Compound & System & Theory & Remark & Result \\
\hline
the reaction CH3NH* → CH2NH* + H* on Mo(111) & - & rev-vdW-DF2 & not checked against measurements & energy change of the surface reaction, each species adsorbed on its own -0.21 eV \\
β-Si3N4(0001) covered with NH2 (6.0 nm⁻²) and NH (6.0 nm⁻²) & band of the wag of NH2 bonded to two Si (one mode per cell) at the reacting site before the step N-MoF5* + NH3 → N-MoF4(NH2)* + HF (earlier: MoF6 binds at N-H and loses F as HF; one surface proton had also moved), 1.5 nm² supercell & DFT (PBEsol) & not checked against measurements; rough, from few k-points & sum of the two in-plane components of the infrared intensity per cell 230 km/mol \\
oxygen vacancy in low-density amorphous InGaZnO4 (5.24 g/cm³) & model 2 (168 atoms/cell) & r2SCAN meta-GGA & a learned potential made the glass; not checked against measurements & effective long-range hopping barrier with the deepest site as energy zero, charge +2 1.40 eV \\
bare NiAl(110) & surface Al atom (bonded to 6 Ni and 4 Al, and to Br of the adsorbate; 0.1 Å below the adsorbate-free surface's top heavy atom; one of 2 alike) beside reacted Br2 (split into 2 × Br (on Al and Ni)), coverage 1.08 per nm² & RPBE ΔSCF on r2SCAN+rVV10 geometries & its lab check passed, but had no case like this; its calibration, in a metal, may not carry over; other products may be lower & Fermi-referenced Al 2p3/2 XPS binding energy calibrated to a single measured peak 72.82 eV \\
hydrogen-terminated silicon (111) with one hydrogen atom on each outermost silicon atom & surface Si atom (bonded to 3 Si, and to O of the adsorbate; level with the adsorbate-free surface's top heavy atom) beside reacted acetylacetone (enol) (turned into C5H9O2 (with H from the slab, on Si)), coverage = 0.87/nm2 & r2SCAN+rVV10 & other products may be lower & minimum bond distance r_min(Si–Si) 2.34 Å; longest Si–Si bond length 2.36 Å; interatomic distance of the Si-O bond (substrate to adsorbate) 1.67 Å \\
hydrogenated amorphous silicon carbonitride (a-SiCN:H, 39 at.% H, Si36N22C28H54 cell) & reaction Si-C + H2S → Si-SH + H-C of one molecule with one Si-C bond, site selected as typical, Si–C distance 1.9 Å, first shell of 1 N and 3 C for the attacked Si, 1 H and 3 Si for the leaving C, Si–C–neighbor angles 104°, 110°, 121° & rev-vdW-DF2 on r2SCAN+rVV10 geometries & not checked against measurements; the glass is a bond-switching model & energy of the unreacted molecule adjacent to the bond vs. the isolated molecule and guest-free glass 0.88 eV \\
bare W(110) versus AlN(0001), with NH2 on three in four of the top Al atoms and NH3 on the rest & initial uptake of tetrakis(dimethylamido)hafnium after the inhibitor bis(dimethylamino)dimethylsilane (100 Pa; a full layer wherever it stays), precursor at 10 Pa & transition-state theory on rev-vdW-DF2//r2SCAN+rVV10 (no better than guessing on published processes) & this method missed its lab check on sticking probabilities; first steps on ideal surfaces, not a film's selectivity; this approach missed its lab check on selectivity; uptake on W(110) may be too high & log10[uptake rate on W(110) / uptake rate on AlN] at 150 °C -10.4; log10[uptake rate on W(110) / uptake rate on AlN] at 250 °C -8.9; log10[uptake rate on W(110) / uptake rate on AlN] at 350 °C -7.9 \\
OH-terminated a-TiO2 (4.1 groups/nm²) following O–H* + Ru(tmm)(CO)3(g) → O–Ru(CO)3(tmm·H)* & reaction Ru(CO)3(tmm·H)* + H2 → Ru(CO)2(tmm·H)(H2)* + CO, 1.46 nm² surface unit cell & ωB97M-V//r2SCAN+rVV10 & not checked against measurements; one patch of a glass that a learned potential made & reaction energy to the adsorbed products, relative to the separated reactants 0.59 eV; net reaction energy with reactants and products at infinite separation 0.78 eV; desorption energy of the gaseous by-product 0.20 eV \\
interstitial O near the interface of amorphous HfO2 on amorphous InGaZn4O7 & 1.2 Å into the amorphous HfO2 from interface 1, bonded to 2 O at charge +2, bonded to 2 Hf + 1 Zn at charge -2 & r2SCAN meta-GGA & one site in one model; includes a wider rearrangement of the stack; the defect moves or rebonds away from this site; the same calculation in HSE06 missed its lab check & effective correlation energy U (negative for negative-U behavior), charge state -1 -0.03 eV \\
isolated neutral Kr–In diatomic system & lowest electronic state found, relative to the separated-atom limit & scalar-relativistic MP2 & not checked against measurements & interaction energy ΔE_int at 0.9 Å 335.4 eV; interaction energy ΔE_int at 1 Å 211.6 eV; interaction energy ΔE_int at 1.1 Å 138.1 eV; interaction energy ΔE_int at 1.2 Å 92.73 eV; interaction energy ΔE_int at 1.3 Å 63.54 eV; interaction energy ΔE_int at 1.4 Å 44.08 eV \\
partially F-terminated AlN(0001) (three F to every four top Al atoms) & Cl atom (bonded to Al of the surface) of reacted AlMe2Cl (split into C2H6Al (on Al and F) and Cl (on Al)), coverage = 1.00/nm2 & r2SCAN ΔSCF on r2SCAN+rVV10 geometries & not checked against measurements; the slab has an unscreened polarization field; other products may be lower & core-level Cl 2p3/2 binding-energy shift (relative to Cl bonded to Al in gaseous AlMe2Cl) -0.72 eV; initial-state part of the Cl 2p3/2 shift (relative to Cl bonded to Al in gaseous AlMe2Cl) 0.66 eV; final-state (screening) part of the Cl 2p3/2 shift (relative to Cl bonded to Al in gaseous AlMe2Cl) -1.38 eV \\
non-crystalline Ga2O3 & O vacancy (charge +1; the missing O was bonded to 3 Ga; nearest metals Ga at 1.5 Å, Ga at 1.8 Å, Ga at 2.3 Å, Ga at 3.2 Å and Ga at 3.3 Å) & HSE06 hybrid DFT & not checked against measurements; a learned potential made the glass & energy relative to the average of the two neighboring charge states (positive if this form is never stable) 1.01 eV \\